Within r2SCAN meta-GGA, CaMn3GeO8 (Cm) is found to have a formation energy of -2.22 eV/atom.
Re3Se4Cl (P-1) was studied in r²SCAN+rVV10, where its formation energy equals -0.57 eV/atom.
Within r²SCAN+rVV10, Na2La2SnSe5 (C2/m) is found to have a formation energy of -1.69 eV/atom.
KFeBO4 (P21/c) was studied in r²SCAN+U, where its formation energy equals -1.95 eV/atom.
Within r2SCAN meta-GGA, VMnFeSi (F-43m) is found to have a formation energy of -0.41 eV/atom.
Within r²SCAN+U, Fe3O2F4 (Amm2) is found to have a formation energy of -2.22 eV/atom.
Within r2SCAN meta-GGA, EuIrGa (Pnma) is found to have a formation energy of -0.69 eV/atom.
H2O (I4_1/amd) was studied in r²SCAN+rVV10, where its formation energy equals -1.06 eV/atom. When H2O (ice, P63/mmc) is measured, the formation enthalpy is -292.05 kJ/mol (298 K).